At the r2SCAN+rVV10 level, Ca6PtSb2 [P-62m] shows a Pt-site Vzz of 19.5 ×10²¹ V/m² and an EFG asymmetry parameter η at the Pt site of 0.00.
At the r²SCAN level, Au2La3Pd3 [P-62m] shows an Au-site Vzz of 29.0 ×10²¹ V/m², an EFG asymmetry parameter η at the Au site of 0.00, an Au NQCC (absolute value) of 383 MHz and a highest NQR transition frequency for Au of 192 MHz.
At the r²SCAN level, BaIrO6Ti [P312] shows an Ir-site Vzz of 1.81 ×10²¹ V/m², an EFG asymmetry parameter η at the Ir site of 0.35, an Ir NQCC (absolute value) of 35.6 MHz and a highest NQR transition frequency for Ir of 18.2 MHz.
At the r²SCAN level, AuScY2 [Imm2] shows an Au-site Vzz of -15.4 ×10²¹ V/m² and an EFG asymmetry parameter η at the Au site of 0.31.
At the r²SCAN level, CaPtSi2Zn [I-4m2] shows a Pt-site Vzz of -7.35 ×10²¹ V/m² and an EFG asymmetry parameter η at the Pt site of 0.00.
According to r²SCAN, AuBa6Pd [R-3] has a Ba-site Vzz of -7.46 ×10²¹ V/m², an EFG asymmetry parameter η at the Ba site of 0.32, a Ba NQCC (absolute value) of 42.6 MHz, a highest NQR transition frequency for Ba of 21.6 MHz, a Pd-site Vzz of 0.62 ×10²¹ V/m² and an EFG asymmetry parameter η at the Pd site of 0.00.
At the r2SCAN+rVV10 level, HgSn2Br6 [C2/m] shows a Hg-site Vzz of -17.5 ×10²¹ V/m², an EFG asymmetry parameter η at the Hg site of 0.24, a Hg NQCC (absolute value) of 164 MHz and a highest NQR transition frequency for Hg of 82.7 MHz.
At the r²SCAN level, HfPt2Si [Cmcm] shows a Pt-site Vzz of -6.61 ×10²¹ V/m², an EFG asymmetry parameter η at the Pt site of 0.97, a Hf-site Vzz of -4.27 ×10²¹ V/m², an EFG asymmetry parameter η at the Hf site of 0.02, a Hf NQCC (absolute value) of 348 MHz and a highest NQR transition frequency for Hf of 74.6 MHz.
At the r²SCAN level, Pt2Sn3Sr2 [C2/m] shows a Pt-site Vzz of -7.57 ×10²¹ V/m² and an EFG asymmetry parameter η at the Pt site of 0.91.
According to r²SCAN, Ba2CrHgO6 [P-1] has a Hg-site Vzz of -78.2 ×10²¹ V/m², an EFG asymmetry parameter η at the Hg site of 0.08, a Hg NQCC (absolute value) of 732 MHz and a highest NQR transition frequency for Hg of 366 MHz.
According to r²SCAN, CoIrMnW [Pmmm] has a Co-site Vzz of -0.74 ×10²¹ V/m², a Co NQCC (absolute value) of 7.53 MHz, a highest NQR transition frequency for Co of 1.61 MHz, an Ir-site Vzz of 8.16 ×10²¹ V/m² and an EFG asymmetry parameter η at the Ir site of 0.72.
According to r²SCAN, PdPtTc6 [P-6m2] has a Pt-site Vzz of -3.05 ×10²¹ V/m² and an EFG asymmetry parameter η at the Pt site of 0.00.
At the r²SCAN level, AuGaSnZr [Pmmm] shows an Au-site Vzz of 15.6 ×10²¹ V/m² and an EFG asymmetry parameter η at the Au site of 0.11.
At the r²SCAN level, AuHfSi [Pnma] shows an Au-site Vzz of 11.1 ×10²¹ V/m² and an EFG asymmetry parameter η at the Au site of 0.41.
According to r²SCAN, Fe3IrP2 [Pmc2_1] has an Ir-site Vzz of 12.8 ×10²¹ V/m², an EFG asymmetry parameter η at the Ir site of 0.25, an Ir NQCC (absolute value) of 253 MHz and a highest NQR transition frequency for Ir of 128 MHz.
At the r²SCAN level, LiLaPu2N4 [Cmcm] shows a Li-site Vzz of 0.06 ×10²¹ V/m², an EFG asymmetry parameter η at the Li site of 0.10, a Li NQCC (absolute value) of 0.054 MHz, a highest NQR transition frequency for Li of 0.027 MHz, a La-site Vzz of 6.98 ×10²¹ V/m² and an EFG asymmetry parameter η at the La site of 0.23.
According to r²SCAN, AuO6Pd3 [Cmmm] has an Au-site Vzz of -19.9 ×10²¹ V/m², an EFG asymmetry parameter η at the Au site of 0.48, an Au NQCC (absolute value) of 263 MHz and a highest NQR transition frequency for Au of 137 MHz.
At the r²SCAN level, AuIn3Ti12 [P4/mmm] shows an Au-site Vzz of 2.34 ×10²¹ V/m², an EFG asymmetry parameter η at the Au site of 0.00, an Au NQCC (absolute value) of 30.9 MHz and a highest NQR transition frequency for Au of 15.5 MHz.
At the r²SCAN level, La6Ir4Pd [I-42m] shows an Ir-site Vzz of -18.0 ×10²¹ V/m², an EFG asymmetry parameter η at the Ir site of 0.40, an Ir NQCC (absolute value) of 356 MHz and a highest NQR transition frequency for Ir of 182 MHz.
At the r²SCAN level, AgAuIn3IrY3 [P-6] shows an Au-site Vzz of 32.1 ×10²¹ V/m², an EFG asymmetry parameter η at the Au site of 0.00, an Au NQCC (absolute value) of 425 MHz and a highest NQR transition frequency for Au of 213 MHz.
According to r²SCAN, Ag3Br2F6Os [C2/m] has an Os-site Vzz of 4.86 ×10²¹ V/m², an EFG asymmetry parameter η at the Os site of 0.86, an Os NQCC (absolute value) of 101 MHz and a highest NQR transition frequency for Os of 56.4 MHz.
At the r2SCAN+rVV10 level, BaHgSnSe4 [Ama2] shows a Hg-site Vzz of -24.5 ×10²¹ V/m² and an EFG asymmetry parameter η at the Hg site of 0.91.
At the r²SCAN level, PtCu2Al6 [Immm] shows a Pt-site Vzz of 4.55 ×10²¹ V/m² and an EFG asymmetry parameter η at the Pt site of 0.13.
At the r2SCAN+rVV10 level, Cu3Pt3Te8 [R-3m] shows a Pt-site Vzz of -9.99 ×10²¹ V/m² and an EFG asymmetry parameter η at the Pt site of 0.64.